Formula & Space group & Theory & Lattice constant a [Å] & Density [g/cm³] & Mean distance to the nearest neighbour [Å] & experimental value \\
\hline
Pt2Si & Fm-3m & DFT-PBE & 5.740 & 14.69 & 2.486 & Pt2Si (α, ZrH2 type, I4/mmm): density 15.196 g/cm³ (at 34 at.% Si, X-ray density) \\